formula & space group & case & functional & remark & result \\
\hline
CaMnFeGe₂ & I4̄m2 & (100) surface, 7.7 Å film & r2SCAN meta-GGA & - & density of states within about 0.2 eV of the Fermi level 0.509 states/eV per atom; spin polarisation near the Fermi level 7.66 %; largest spin moment on one atom 3.460 μB \\
TiCoAl & P-62m & - & r2SCAN meta-GGA & - & density of states within about 0.2 eV of the Fermi level 0.530 states/eV per atom; spin polarisation near the Fermi level 5.24 %; largest spin moment on one atom 0.543 μB \\
NiAl6 & R-3 & (10-11) surface, 13.8 Å film & DFT-LDA & - & density of states within about 0.2 eV of the Fermi level 0.385 states/eV per atom \\
orthorhombic PdSn & - & (110) surface, 9.9 Å film & GGA-PBEsol & doubtful & density of states within about 0.2 eV of the Fermi level 0.366 states/eV per atom \\
Hf₆CuTe₂ & P6̄2m & (101̄0) surface, 19.5 Å film & r2SCAN meta-GGA & - & density of states within about 0.2 eV of the Fermi level 0.801 states/eV per atom \\
Ti₄Pd₄Zn & I4/mmm & (001) surface, 7.6 Å film & GGA-PBEsol & - & density of states within about 0.2 eV of the Fermi level 1.166 states/eV per atom \\
Ag₄Cu & I4/m & - & r2SCAN+SOC & - & density of states within about 0.2 eV of the Fermi level 0.261 states/eV per atom \\
Au₂ZnAl₂ & Pmmn & - & r2SCAN+D3(BJ) & - & density of states within about 0.2 eV of the Fermi level 0.221 states/eV per atom \\
titanium monoselenide (TiSe) & P6̄m2 & - & optB86b-vdW & - & density of states within about 0.2 eV of the Fermi level 0.230 states/eV per atom; mean Fermi velocity 2.138 10⁵ m/s \\
Y3AsS2 & P-3m1 & (10-10) surface, 10.2 Å film & r2SCAN+rVV10 & - & density of states within about 0.2 eV of the Fermi level 0.448 states/eV per atom \\
BaPtGa & P2₁3 & (001) surface, 6.8 Å film & r2SCAN+rVV10+SOC & - & density of states within about 0.2 eV of the Fermi level 0.396 states/eV per atom \\
Ca₂AgIn & - & film with its surfaces parallel to the (100) planes, about 10 Å thick ({110} on the underlying cubic axes), with Ba for the outermost Ca & AM05 & - & density of states within about 0.2 eV of the Fermi level 0.650 states/eV per atom \\
Sc₃PdGa₂ & P4/mmm & (101) surface, 6.3 Å film & r2SCAN meta-GGA & - & density of states within about 0.2 eV of the Fermi level 0.819 states/eV per atom \\
ordered NiGa₀.₈Al₀.₂ & P4/mmm & (110) surface, 8.2 Å film & r2SCAN meta-GGA & doubtful & density of states within about 0.2 eV of the Fermi level 0.565 states/eV per atom \\
MgCd₂Sn₂Se₅ & R3m & (112̄0) surface, 6.1 Å film & GGA-PBEsol & - & density of states within about 0.2 eV of the Fermi level 0.193 states/eV per atom \\
Cu₂Sb₂S₅ & C2/m & 2D sheet, 2 layers & optB88-vdW & - & density of states within about 0.2 eV of the Fermi level 0.547 states/eV per atom \\
Y₅Au₄Al & P4/mmm & (110) surface, 5.0 Å film & GGA-PBEsol & doubtful & density of states within about 0.2 eV of the Fermi level 1.138 states/eV per atom \\
Y₃Sc₂ & C2/c & (001) surface, 12.4 Å film & HISS & - & density of states within about 0.2 eV of the Fermi level 1.432 states/eV per atom \\
YPdNiIn & - & film with its surfaces parallel to the (110) planes, about 9 Å thick, with Tl for the outermost In & r2SCAN meta-GGA & - & density of states within about 0.2 eV of the Fermi level 0.553 states/eV per atom \\
Heusler TiNi₂Sn & - & (110) surface, 8.5 Å film & GGA-PBEsol & doubtful & density of states within about 0.2 eV of the Fermi level 0.872 states/eV per atom \\
ZrAu₃ & Pmmn & (100) surface, 12.0 Å film & rev-vdW-DF2 & - & density of states within about 0.2 eV of the Fermi level 0.621 states/eV per atom \\
Nb₂IrPd & P4/mmm & (110) surface, 4.0 Å film & HSE06 hybrid DFT & doubtful & density of states within about 0.2 eV of the Fermi level 0.918 states/eV per atom \\
Nb2Mo3 & R-3m & - & rMS-RPBEl & - & density of states within about 0.2 eV of the Fermi level 0.557 states/eV per atom \\
Au₅Cu & - & film with its surfaces parallel to the (010) planes, about 8 Å thick ({11-20} on the underlying hexagonal axes) & GGA-PBEsol & - & density of states within about 0.2 eV of the Fermi level 0.334 states/eV per atom \\